{"formula": "tetragonal Sn₄CoFe", "sg": "I422, no. 97", "xc": "HSE06", "density of states within about 0.4 eV of the Fermi level [states/eV per atom]": 0.331, "spin polarisation near the Fermi level [%]": 6.69, "largest spin moment on one atom [μB]": 2.975}
{"formula": "rhombohedral ordered Sr₁.₇₅Ca₀.₂₅P", "sg": "R3m, no. 160", "xc": "WC", "density of states within about 0.4 eV of the Fermi level [states/eV per atom]": 0.455}
{"formula": "cubic ordered Y₃Sn₀.₅Ge₀.₅C", "sg": "Fm3̄m, no. 225", "xc": "r2SCAN-L", "density of states within about 0.4 eV of the Fermi level [states/eV per atom]": 0.429, "energy of mixing from Y3SnC and Y3GeC in the Pm-3m structure [meV/atom]": 4.910}
{"formula": "IrRhIn2", "sg": "P4/mmm", "xc": "TM", "density of states within about 0.4 eV of the Fermi level [states/eV per atom]": 0.438, "energy of mixing from RhIn and IrIn in the Pm-3m structure [meV/atom]": -8.570}
{"formula": "tetragonal SnPdPt₂", "sg": "P4/mmm, no. 123", "xc": "PBEsol", "density of states within about 0.4 eV of the Fermi level [states/eV per atom]": 0.333, "shear modulus (Hill average) [GPa]": 74.67, "Young's modulus (Hill average) [GPa]": 200.7, "highest zone-centre vibration of the computed cell [cm⁻¹]": 198.7, "Poisson's ratio (Hill average)": 0.344, "longitudinal speed of sound in a polycrystal [km/s]": 4.421}
{"formula": "rhombohedral Sn₃TeSe₈", "sg": "R3̄m, no. 166", "case": "[112̄0], [0001] shear strain component = +0.75%", "xc": "vdW-DF-cx", "density of states within about 0.4 eV of the Fermi level [states/eV per atom]": 0.272, "energy relative to the unstrained cell [meV/atom]": 0.044, "shear stress [GPa]": 0.072}
{"formula": "tetragonal AlZnIr₂", "sg": "I4/mmm, no. 139", "xc": "r2SCAN", "density of states within about 0.4 eV of the Fermi level [states/eV per atom]": 0.273}
{"formula": "trigonal Sn₃Ge₈C", "sg": "P3m1, no. 156", "xc": "r2SCAN", "density of states within about 0.4 eV of the Fermi level [states/eV per atom]": 0.174}